Computed values

[r²SCAN] Ga at the Σ3 (111)[1-10] symmetric tilt grain boundary of bcc Mo, most energetically favourable site, 1 impurity atom per 0.69 nm²: shortest Ga-Mo distance from the solute = 2.47 Å, atoms-in-molecules (AIM) charge of the Ga solute atom = -0.49 e, atomic volume of the Ga solute (Voronoi) = 15.3 Å3